According to r²SCAN, CaAu2ZnGa [I-4m2] has a field gradient Vzz (Au) of -16.6 ×10²¹ V/m² and a field gradient's asymmetry (Au) of 0.46.

According to r²SCAN with spin–orbit coupling, FeCoAlSi [F-43m] has an orbital moments (spins along c, Fe) of 0.007 μB, an orbital moments (spins along c, Co) of 0.009 μB, an orbital moments (spins along a, Fe) of 0.013 μB and an orbital moments (spins along a, Co) of 0.011 μB.

At the r²SCAN with spin–orbit coupling level, CrRu4Ga3 [I4/mmm] shows an orbital moments (spins along c, Ru) of 0.030 μB and an orbital moments (spins along a, Ru) of 0.036 μB.

At the HSE06 level, N migration by the interstitial mechanism in ZrO2 [P42/nmc] (tetragonal, charge -3) (remark: With this defect the whole of the smaller supercell can distort from the tetragonal structure, and fall in r2SCAN by 1.6 eV) shows a migration barrier (in all three dimensions) of 1.44 eV.

According to GW (G0W0 from r²SCAN), Ag$_{2}$GeSe$_{2}$S [Cmc2$_{1}$] has a calculated band gap of 1.27 eV.

At the r²SCAN+rVV10 level, BaSrNiIr [R3m] shows a resistivity times mean free path along worst axis of 83.9 ×10⁻¹⁶ Ω m².

According to r²SCAN with spin–orbit coupling, MnScGaS$_{4}$ [Pnma] has a magnetic anisotropy constant of 0.015 MJ/m³ and a magnetic anisotropy energy of 0.014 meV per magnetic atom.

According to r²SCAN with spin–orbit coupling, NiPt$_{6}$Cu$_{5}$ [P2/m] has a magnetic anisotropy constant of 1.46 MJ/m³ and a magnetic anisotropy energy of 1.5 meV per magnetic atom.

At the r²SCAN+rVV10 level, 197Au Mössbauer spectroscopy of HgAuI$_{3}$ [P$\bar{1}$] shows a quadrupole splitting (Au) of -3.86 mm/s, a field gradient Vzz (Au) of -36.2 ×10²¹ V/m² and a field gradient's asymmetry (Au) of 0.16.

According to r²SCAN, NiIr2Ga3 [P4/mmm] has a field gradient Vzz (Ir) of 5.73 ×10²¹ V/m² and a field gradient's asymmetry (Ir) of 0.00.

At the r²SCAN with HSE06 band edges level, a Nb-on-Mo substitution in Cs$_{5}$BiMo$_{4}$O$_{16}$ [C2/c] (site 8f at 0.21 0.31 0.64, in the growth that favours it most) (remark: further charges may be stable) shows a formation energy with Fermi level at valence band top (charge +2) of 0.25 eV, a formation energy with Fermi level at valence band top (charge 0) of 2.10 eV and a formation energy with Fermi level at valence band top (charge -1) of 3.57 eV.

At the r²SCAN with HSE06 band edges level, a H interstitial defect in Ba$_{4}$Sn$_{3}$O$_{10}$ [I4/mmm] (in the growth that favours it most) shows a formation energy with Fermi level in mid gap of -0.14 eV.